Calculated properties

FeB-type MnB (Pnma), (001) surface, 8.1 Å film
functional: vdW-DF-C09
magnetic moment: 0.73 μB/atom

Co₂Pd (P-3m1)
functional: RPBE
magnetic moment: 1.28 μB/atom

V₃MoO₆ (R3)
functional: WC
remark: doubtful
magnetic moment: 0.30 μB/atom

Cs₂CrFeCl₆ (C2/m)
functional: vdW-DF
magnetic moment: 0.72 μB/atom

VSnSe₄ (P2/m)
functional: LDA
magnetic moment: 0.13 μB/atom

Li₂FeCoO₄ (C2/m), (010) surface plane, 5.6 Å film
functional: PBEsol
magnetic moment: 0.62 μB/atom

CoFe (R-3m), (11-20) surface plane, 7.6 Å film
functional: PBE
magnetic moment: 2.17 μB/atom

Fe₃Co₂, thin film exposing the (0001) face, about 8 Å thick ({111} on the underlying cubic axes), with Ni for the outermost Co
functional: PBE
magnetic moment: 2.11 μB/atom

PdIrCo6 (Pmm2)
functional: PBEsol
magnetic moment: 1.30 μB/atom

NiFe, thin film exposing the (110) face, about 9 Å thick ({100} on the underlying cubic axes), with Cu for the outermost Fe
functional: LDA
magnetic moment: 1.06 μB/atom

Fe₄Cu₂PtNi (Amm2)
functional: r2SCAN
magnetic moment: 1.58 μB/atom

MnCoAs (P4/nmm), (100) surface plane, 3.6 Å film
functional: PBEsol
magnetic moment: 1.48 μB/atom

Heusler MnNi₂Ge, (110) surface plane, 4.0 Å film
functional: PBEsol
magnetic moment: 1.18 μB/atom

Ni₂Cu₃ (I4/mmm), (110) surface plane, 5.3 Å film
functional: PBEsol
magnetic moment: 0.16 μB/atom

MnVO₄ (Cmmm)
functional: rev-vdW-DF2
magnetic moment: 0.53 μB/atom

PtGa, thin film exposing the (001) face, about 8 Å thick, with Co for the outermost Pt
functional: r2SCAN
magnetic moment: 0.27 μB/atom

CdFeBr₄, 2D sheet
functional: WC
magnetic moment: 0.67 μB/atom

SrCaZrRuO6 (I-4)
functional: WC
magnetic moment: 0.20 μB/atom

RuNbO4 (Cmmm)
functional: PBEsol+U
magnetic moment: 0.03 μB/atom

Fe₂Co₄Ni, thin film exposing the (100) face, about 10 Å thick (on the ordered crystal's own axes), with Pt for the outermost Co
functional: PBEsol
magnetic moment: 1.62 μB/atom

TiVO₄ (Pmn2₁), (010) surface plane, 7.4 Å film
functional: PBE
magnetic moment: 0.16 μB/atom

CoPd₅I₂ (I4/mmm)
functional: LDA
magnetic moment: 0.48 μB/atom

Co, thin film exposing the (10-10) face, about 11 Å thick
functional: PBE
magnetic moment: 1.67 μB/atom

NbCrP (Pnma)
functional: PBE
magnetic moment: 0.47 μB/atom